## α-cristobalite SiO2(101) surface with 4.9 single silanol groups per nm², loss peak (mostly the O-H stretch of OH bonded to Si) in the infrared difference spectrum (after less before, reacting groups only, field normal to the surface, 20 cm-1 line width) of the step O-H* + Ru(EtCp)(dmpd) → O-Ru(EtCp)* + Hdmpd (dmpd = 2,4-dimethylpentadienyl), 1.6 nm² surface cell
r2SCAN+rVV10 results
remark: not checked against measurements; the product may have lower forms
IR int. loss (normalized per cell, height-matched single line): 8.5 km/mol